VGeP [P4/nmm, No. 129], on the lattice of TaGeP; revTPSS; D(E) averaged from about 0.2 eV below to about 0.2 eV above E_F: 0.361 states/eV per atom
YMn2GeSi [I4mm, No. 107]; r2SCAN meta-GGA; D(E) averaged from about 0.2 eV below to about 0.2 eV above E_F: 0.513 states/eV per atom; spin polarization ratio near the Fermi energy: -36.75 %; largest local spin magnetic moment μ_spin: 2.392 Bohr magnetons
Heusler TiPd2In; r2SCAN meta-GGA; D(E) averaged from about 0.2 eV below to about 0.2 eV above E_F: 0.805 states/eV per atom; Fermi-surface average of v_F: 3.212 10⁵ m/s; Voigt–Reuss–Hill shear modulus: 32.76 GPa; Young's modulus E in the Hill approximation: 91.95 GPa; C11: 172.2 GPa; C12: 152.0 GPa
PbTe2 [I4/mcm, No. 140], +2.25% shear strain between [110] and [001]; r2SCAN+rVV10; D(E) averaged from about 0.2 eV below to about 0.2 eV above E_F: 0.061 states/eV per atom
Zr2SiAsTe2 [P-4m2, No. 115], +1.5% biaxial strain in the (001) plane; BEEF-vdW; D(E) averaged from about 0.2 eV below to about 0.2 eV above E_F: 0.254 states/eV per atom; strain energy per atom: 5.177 meV/atom; average in-plane normal stress (+ tensile, − compressive): 2.309 GPa
PtRh2 [I4/mmm, No. 139]; r2SCAN meta-GGA; D(E) averaged from about 0.2 eV below to about 0.2 eV above E_F: 1.567 states/eV per atom; Fermi-surface average of v_F: 4.298 10⁵ m/s; direction-averaged ω_p: 8.637 eV; basal-plane Drude plasma energy ħω_p: 8.794 eV; Drude plasma energy ħω_p along the c axis: 8.315 eV; ρ × λ (directional average): 3.630 10⁻¹⁶ Ω m²
zinc-blende manganese monotelluride; rev-vdW-DF2; D(E) averaged from about 0.2 eV below to about 0.2 eV above E_F: 0.656 states/eV per atom; Fermi-surface average of v_F: 1.877 10⁵ m/s; spin polarization ratio near the Fermi energy: -58.97 %; largest local spin magnetic moment μ_spin: 4.244 Bohr magnetons; vs measured: MnTe (NiAs type, P63/mmc): ordered moment = 5 μB (for Mn)
NiPtAl2 [P4/mmm, No. 123], -1.6% uniaxial strain along [001]; HSE06 hybrid DFT; D(E) averaged from about 0.2 eV below to about 0.2 eV above E_F: 0.311 states/eV per atom; Fermi-surface average of v_F: 8.761 10⁵ m/s; strain energy per atom: 0.488 meV/atom; uniaxial tensile stress (negative in compression): 0.305 GPa
NiAs-type titanium monosulphide; OFR2; D(E) averaged from about 0.2 eV below to about 0.2 eV above E_F: 0.591 states/eV per atom; Fermi-surface average of v_F: 2.665 10⁵ m/s
Y2CoRu3P4 [C222, No. 21]; r2SCAN meta-GGA; D(E) averaged from about 0.2 eV below to about 0.2 eV above E_F: 0.461 states/eV per atom
Sc3PdC [I4/mcm, No. 140]; HISS; D(E) averaged from about 0.2 eV below to about 0.2 eV above E_F: 0.600 states/eV per atom
Ba2TaSnO6 [P4/mmm], +1.5% uniaxial strain along [110]; DFT (PBEsol); D(E) averaged from about 0.2 eV below to about 0.2 eV above E_F: 0.099 states/eV per atom; strain energy per atom: 2.069 meV/atom; uniaxial tensile stress (negative in compression): 3.070 GPa